DFT results

According to r2SCAN meta-GGA, the point defect Ta_Ga in zinc-blende gallium antimonide (No. 216) (Ta doping level: 3.7%) has a total spin magnetic moment of the cell of 2 Bohr magnetons and a largest atomic spin magnetic moment of 1.205 Bohr magnetons.

At the r2SCAN+D3(BJ) level, monoclinic Ga5 In1 S1 Se5 (No. 8) shows a theoretical maximum bandgap in the neighbourhood of the Fermi energy of 1.399 eV and a theoretical energy separation between the highest filled and lowest empty states of 1.399 eV.

According to HSE06 hybrid DFT, the (10-10) surface of CaPd2NiGa4 (R-3m) (3.6 Å film) has a theoretical E_g of 0.00 eV.

At the r2SCAN+SOC level, the point defect Au_Cu in cubic Ag1 Cu4 Ti1 (No. 216) (1 in every 16 substituted) shows an average DOS within approximately ±0.4 eV of the Fermi level of 0.594 states/eV per atom.